| crystal | space group | functional | remark | ω_max(Γ) [cm^-1] |
|---|---|---|---|---|
| SnGe4Si | #44 | DFT (PBEsol) | without LO-TO splitting | 365 |
| RuCuAl4 | #97 | PET-OMat-S (machine-learned potential) | without LO-TO splitting | 363 |
| Bi4Te2Se | #166 | SevenNet-0 (machine-learned potential) | without LO-TO splitting | 132 |
| WAsBr | #186 | PET-MAD-S 1.6+D3(BJ) (machine-learned potential) | without LO-TO splitting | 289 |
| Cd2Zn3S4Te | R3m | Stillinger-Weber (force field) | without LO-TO splitting | 444 |
| FePtNi | P3m1 | EAM (force field) | without LO-TO splitting | 275 |
| Na4TlCl4Br | R-3m | PET-OMAD-S (machine-learned potential) | without LO-TO splitting | 226 |
| Sc5InN6 | #65 | PET-MAD-S 1.6 (machine-learned potential) | without LO-TO splitting | 579 |